We ran DFT-PBEsol on cobalt at the nickel position (site 1 of 2) in AgAl$_4$Ni$_3$ (P4/mmm, tetragonal) (1 in 12) and found that its substitution energy E$_{sub}$ is 0.21 eV.
We ran DFT-PBEsol on magnesium at the gold position in B11 AuTi (P4/nmm, tetragonal) (1 in 16) and found that its substitution energy E$_{sub}$ is 0.78 eV.
We ran DFT (r2SCAN) on silver at the magnesium position in MgTe$_4$Y$_2$ (I4$_1$/amd, tetragonal) (1 in 4) and found that its substitution energy E$_{sub}$ is 2.41 eV.
When lanthanum at the yttrium position in CFe$_2$Ga$_2$Y (P4/mmm, tetragonal) (1 in 4) is calculated with PET-OMAD-S (machine-learned potential), the substitution energy E$_{sub}$ is 0.62 eV.
We ran DFT (r2SCAN) on silver at the platinum position (site 2 of 3) in Pt$_5$Rh$_6$Ta (Cmmm, orthorhombic) (1 in 15) and found that its substitution energy E$_{sub}$ is 1.37 eV.
We ran r2SCAN+D3(BJ) on mercury at the indium position in InN$_3$Sc$_2$ (P2/m, monoclinic) (1 in 4) and found that its substitution energy E$_{sub}$ is 3.48 eV.
When sulfur at the tellurium position in Sc$_2$SeTe (P6$_3$/mmc, hexagonal) (1 in 8) is calculated with DFT-PBEsol, the substitution energy E$_{sub}$ is -0.91 eV.
We ran DFT-PBEsol on tin at the aluminum position in AlAs$_3$Ga$_3$P (Pc, monoclinic) (1 in 4) and found that its substitution energy E$_{sub}$ is 1.08 eV.
When rhenium at the arsenic position (6-fold site) in As$_2$Se$_3$ (C2/m, monoclinic) (1 in 12) is calculated with hybrid DFT (HSE06) (remark: doubtful: it includes the strain energy of another functional's geometry), the substitution energy E$_{sub}$ is 0.42 eV.
We ran DFT (LDA) on platinum at the nickel position in AuNb$_6$Ni (Pm$\bar{3}$, cubic) (1 in 4) (remark: doubtful: it includes the strain energy of another functional's geometry) and found that its substitution energy E$_{sub}$ is -1.63 eV.
When silicon at the aluminum position (site 1 of 2) in AlGa$_2$P$_3$ (Pm, monoclinic) (1 in 4) is calculated with DFT (r2SCAN), the substitution energy E$_{sub}$ is 2.09 eV.
We ran DFT (LDA) on calcium at the zinc position in B1 OZn (1 in 27) (remark: doubtful: it includes the strain energy of another functional's geometry) and found that its substitution energy E$_{sub}$ is -3.24 eV.
When tantalum at the titanium position in HfO$_6$Sr$_2$Ti (C2/m, monoclinic) (1 in 4) is calculated with r2SCAN+D3(BJ)-ATM, the substitution energy E$_{sub}$ is 1.26 eV.
When Cl substituting for I in AuI (Fddd) (1 in 16) is calculated with rVV10, the substitution energy E$_{sub}$ is -0.13 eV.
We ran DFT (r2SCAN) on antimony at the germanium position in GeSi (Pnnm, orthorhombic) (1 in 16) and found that its substitution energy E$_{sub}$ is 1.16 eV.
When Al substituting for W in 2H-WSe2 (P63/mmc) (1 in 8) is calculated with r2SCAN+D3(BJ), the substitution energy E$_{sub}$ is 2.60 eV.